unsupported 8-cation-layer Hf0.5Zr0.5O2 (110) slab cleaved from the monoclinic P21/c phase, Hf and Zr in alternate planes, with 5 H2O taken up on each face per 38 Å² cell
functional: LDA on r2SCAN+rVV10 geometries
remark: not checked against measurements
total energy referenced to the bulk monoclinic (P21/c) crystal and isolated H2O molecules at T = 0 K: -444.4 meV per cation
bulk energy of the parent phase with respect to monoclinic P21/c bulk: 0.3 meV per cation

isolated slab with 8 metal-atom layers built from bulk ferroelectric Pca21 ZrO2 in the (110) orientation, polar axis c, with 5 H2O taken up on each face per 37 Å² cell
functional: one-shot HSE06 on r2SCAN+rVV10 orbitals and geometries
remark: not checked against measurements
total energy referenced to the bulk monoclinic (P21/c) crystal and isolated H2O molecules at T = 0 K: -136.4 meV per cation
bulk energy of the parent phase with respect to monoclinic P21/c bulk: 62.4 meV per cation